| formula | case | method | remark | net growth per cycle of rhodium at a deposition temperature of 200 °C [atoms/nm²] | net growth per cycle of rhodium at a deposition temperature of 300 °C [atoms/nm²] |
|---|---|---|---|---|---|
| thermal ALD of rhodium on the (211) surface of rhodium by sequential exposure to [Rh(η5-C5H4Et)(η4-1,3-cyclohexadiene)] and O<sub>3</sub> | doses: 10 Pa for 2 s then 100 Pa for 10 s, with 5 s purges, chd: 1,3-cyclohexadiene | a mean-field microkinetic model on RPBE//rev-vdW-DF2 (worse than guessing on published processes) | this model missed its lab check; every site acts as a step edge in the model; the precursor already loosens a ligand as it lands; the model has no sink for the precursor's carbon, so any that stays limits growth; crowding rests on a rough rule; saturation is unsure, as dense layers rebuild the surface; unlimited, CVD-like growth from an endless supply of gas, with solid C favoured | 2.9 | 2.4 |